Simulation summary

1. TiN(111):NH (one NH in each N site of the next layer to grow), reaction Ru(dmbd)(CO)3 → Ru(dmbd)(CO)2* + CO (Ru(dmbd)(CO)3 = tricarbonyl(2,3-dimethylbutadiene)ruthenium), 0.93 nm² surface unit cell: r2SCAN+rVV10 (remark: this method missed its lab check on barriers; the saddle may be that of another motion) activation energy from the adsorbed state 1.66 eV, transition-state energy relative to the separated reactants 0.98 eV
2. a-HfO2 slab with 6.7 surface OH per nm², reaction Ru(acac)3 → Ru(acac)2* + acac* (Ru(acac)3 = tris(acetylacetonato)ruthenium), 2.39 nm² surface unit cell: optB88-vdW//r2SCAN+rVV10 (remark: r2SCAN+rVV10 missed its lab check on barriers; a higher saddle may lie on the way; a lower path may exist; one patch of a glass that a learned potential made; the saddle covers only part of the step) activation energy from the adsorbed state 1.86 eV, transition-state energy relative to the separated reactants 0.18 eV
3. amorphous SiO2 with 4.1 OH per nm², carrying the product of O-H* + CoCp2 → O-Co(C5H5)* + CpH, reaction Co(C5H5)* + H2 → CoH* + CpH, 1.45 nm² cell: ωB97M-V//r2SCAN+rVV10 (remark: not checked against measurements; a spin crossing wasn't calculated; one patch of a glass that a learned potential made; the precursor's own reaction is doubtful; the slab has a lower form) activation energy from the adsorbed state 1.03 eV, transition-state energy relative to the separated reactants 0.98 eV